Calculated properties

compound; case; method; remark; result
PH3* → PH2* + H* on Al/Rh-terminated RhAl(110); -; rev-vdW-DF2; "this method missed its lab check; the saddle is mainly another motion than the bond's breaking"; "transition-state energy relative to the adsorbed reactant 0.15 eV; apparent activation barrier, referenced to the gas-phase reactant -1.44 eV"
the reaction cyclo[C(CC)CCH(O)CCHCH]* → cyclo[CCCH(O)CCHCH]* + C2* on Mo(111); -; r2SCAN+rVV10//rev-vdW-DF2; "the same calculation in rev-vdW-DF2 missed its lab check; the saddle has no imaginary mode on a rigid slab; the barrier may be too low, as DFT didn't follow the whole path"; transition-state energy relative to the adsorbed reactant 0.98 eV
reaction AlH2(acac)* → AlH(acac)* + H* on Al-terminated θ-CuAl2(001); acac: acetylacetonate; RPBE//rev-vdW-DF2; the surface itself rearranges; transition-state energy relative to the adsorbed reactant 0.71 eV
Al(CH3)3Br* → Al(CH3)3* + Br* on Al/Sc-terminated Al3Sc(111); -; optB88-vdW//rev-vdW-DF2; "the same calculation in rev-vdW-DF2 missed its lab check; an adsorbate has partly split"; transition-state energy relative to the adsorbed reactant 0.06 eV
dissociation of adsorbed cyclo[CH(O)CHCHCHCHCHCHCH] into cyclo[C(O)CHCHCHCHCHCHCH]* and H* on Cu(111); -; rev-vdW-DF2; this method missed its lab check; transition-state energy relative to the adsorbed reactant 0.67 eV
elementary step WO2F* + * → WO2* + F* on W(110); -; optB88-vdW//rev-vdW-DF2; the same calculation in rev-vdW-DF2 missed its lab check; transition-state energy relative to the adsorbed reactant 1.19 eV
the reaction CHNH* → CNH* + H* on Al/Ir-terminated IrAl(110); -; rev-vdW-DF2; this method missed its lab check; transition-state energy relative to the adsorbed reactant 1.14 eV
the reaction SiCl(CH3)2* → SiClCH3* + CH3* on Ru(0001); -; RPBE//rev-vdW-DF2; -; transition-state energy relative to the adsorbed reactant 0.47 eV
the reaction star-C4* → CCC* + C* on Co/Si-terminated CoSi(100); star-C4: three bare carbon atoms around a fourth; optB88-vdW//rev-vdW-DF2; the same calculation in rev-vdW-DF2 missed its lab check; transition-state energy relative to the adsorbed reactant 1.44 eV
the reaction CH2NCH* → CH2N* + CH* on Mo/Si-terminated tetragonal MoSi2(110); -; optB88-vdW//rev-vdW-DF2; the same calculation in rev-vdW-DF2 missed its lab check; transition-state energy relative to the adsorbed reactant 0.90 eV
Ni(cyclo[CCHCHCHCH])(NO)* → Ni(NO)* + cyclo[CCHCHCHCH]* on Si-terminated NiSi2(111); -; rev-vdW-DF2; this method missed its lab check; transition-state energy relative to the adsorbed reactant 1.46 eV
the reaction N2H4* → 2 NH2* on Rh(111) precovered with 1.9 acac per nm²; 1.57 nm² cell, acac: acetylacetonate; rev-vdW-DF2; this method missed its lab check on clean surfaces' barriers; "transition-state energy relative to the adsorbed reactant 0.75 eV; reverse activation barrier from the separately adsorbed products 1.62 eV"